PBEsol run on tetragonal Ca2ZnCu11Ge4 (calcium zinc copper germanide) (I4/mmm) finished: heat of formation = -0.21 eV/atom